{"compound": "monoclinic Y₂Rh₂In₃(001) slab", "space_group": "#12", "system": "outermost layer In, subsurface In", "method": "r²SCAN", "work function [eV]": 4.29}
{"compound": "CoNi8", "space_group": "I4/mmm", "system": "(100) surface, ending in half a plane of CoNi2 over 3 Ni", "method": "r²SCAN", "work function [eV]": 4.48}
{"compound": "orthorhombic Co₃Pt₅(110) slab", "space_group": "#65", "system": "outermost layer CoPt, subsurface CoPt and CoPt", "method": "r²SCAN", "work function [eV]": 4.66}
{"compound": "rhombohedral In₅Bi(101̄1) slab", "space_group": "#155", "system": "outermost layer In, subsurface In and In", "method": "r²SCAN", "work function [eV]": 3.93}
{"compound": "tetragonal YPd₅Ga₂(101) slab", "space_group": "#139", "system": "outermost layer Pd, subsurface Pd and Ga", "method": "r²SCAN", "work function [eV]": 4.44}
{"compound": "triclinic PdNF(100) slab", "space_group": "#2", "system": "outermost layer F, subsurface Pd", "method": "r2SCAN+rVV10", "work function [eV]": 5.54}
{"compound": "orthorhombic CeAu₄Si₂(110) slab", "space_group": "#65", "system": "outermost layer Au, subsurface Ce", "method": "r²SCAN", "work function [eV]": 3.85}
{"compound": "orthorhombic LaNiO₃(010) slab", "space_group": "#62", "system": "outermost layer O, subsurface Ni", "method": "r²SCAN", "work function [eV]": 6.39}
{"compound": "cubic Ba₂TiIrO₆(100) slab", "space_group": "#225", "system": "outermost layer TiIrO₄, subsurface Ba₂O₂", "method": "r²SCAN", "work function [eV]": 5.17}
{"compound": "orthorhombic Sr₃Ca₃Au₄(001) slab", "space_group": "#38", "system": "outermost layer Au, subsurface Sr", "method": "r²SCAN", "work function [eV]": 3.01}
{"compound": "orthorhombic LaPtGa₂Al(011) slab", "space_group": "#44", "system": "outermost layer half a layer of La, subsurface Ga", "method": "r²SCAN", "work function [eV]": 2.84}
{"compound": "tetragonal Sc₃Ag₄(101) slab", "space_group": "#139", "system": "outermost layer half a layer of Sc, subsurface Ag and Sc", "method": "r²SCAN", "work function [eV]": 3.44}
{"compound": "ErZn12", "space_group": "I4/mmm", "system": "(110) surface, ending in 2 Zn over 2 Zn and 2 Zn", "method": "r²SCAN", "work function [eV]": 4.64}
{"compound": "tetragonal MgMnRh₄Ga₂(001) slab", "space_group": "#123", "system": "outermost layer 2 Rh, subsurface MnGa", "method": "r²SCAN", "work function [eV]": 4.16}
{"compound": "Mg3Rh4Sb", "space_group": "R-3m", "system": "(10-11) surface, ending in half a plane of Mg over Rh, Mg, Rh and Sb", "method": "r²SCAN", "work function [eV]": 3.85}
{"compound": "rhombohedral Eu₂PI(101̄1) slab", "space_group": "#166", "system": "outermost layer Eu, subsurface P", "method": "r2SCAN+rVV10", "work function [eV]": 2.56}
{"compound": "CaBe2Ge2-type UCo₂P₂(100) slab", "system": "outermost layer UCo₂P₂, subsurface UCo₂P₂", "method": "r²SCAN", "work function [eV]": 4.03}
{"compound": "half-Heusler YPdSb(111) slab", "space_group": "#216", "system": "outermost layer half a layer of Y, subsurface Sb", "method": "r²SCAN", "work function [eV]": 2.00}
{"compound": "orthorhombic SrCo₂Sn₈(110) slab", "space_group": "#66", "system": "outermost layer half a layer of Sn, subsurface Sr", "method": "r²SCAN", "work function [eV]": 3.93}
{"compound": "B2 ScPt", "space_group": "Pm-3m", "system": "(111) surface, ending in Pt over Sc", "method": "r²SCAN", "work function [eV]": 4.27}
{"compound": "alpha-titanium monoxide(010) slab", "system": "outermost layer TiO, subsurface TiO", "experiment": "TiO (phase not stated): work function 4.7 eV (photoemission spectroscopy)", "method": "r²SCAN", "work function [eV]": 2.67}
{"compound": "monoclinic Nb₃MoO₈(001) slab", "space_group": "#8", "system": "outermost layer O, subsurface O and NbMoO", "method": "r²SCAN", "work function [eV]": 3.29}
{"compound": "tetragonal La₅Si₃(112) slab", "space_group": "#140", "system": "outermost layer La, subsurface 2 La", "method": "r²SCAN", "work function [eV]": 2.48}
{"compound": "In3TeSe3", "space_group": "R-3", "system": "(10-14) surface, ending in Se over In", "method": "r2SCAN+rVV10", "work function [eV]": 5.09}